First-principles data

r²SCAN run on SiC (space group P63mc), magnesium replacing silicon at the carbon-core 90° Shockley partial basal dislocation, 4H polytype, Burgers vector 1/3⟨1-100⟩, line along ⟨11-20⟩, glide plane (0001), core structure: glide set, with the single-period reconstruction, one defect per 12.3 Å of line finished: distance between Mg and its closest neighboring atom at the core, charge -1 = 2.10 Å, Löwdin Q(Mg), core site, charge state -1 = 1.56 e, local magnetic moment of Mg at the dislocation core, charge state -1 (Hirshfeld partitioning) = 0.05 μ_B, distance from the dislocation core center to the most stable site, q = -1 = 1.8 Å, excess Voronoi volume, in the undecorated dislocation core, of the lowest-energy site for defect charge -1 = 2.1 %